Simulation summary

Compound  Space group  Method  ΔHf [eV/atom]
K2Dy(CO3)(PO4)  P21/m  DFT-r2SCAN  -2.6
CaNd2ZrN4  Fmm2, no. 42  DFT-r2SCAN  -1.6
SrZnOSe  P63mc  r²SCAN+rVV10  -2.0
Y4AlSe3  Pm-3m, no. 221  DFT-r2SCAN  -1.6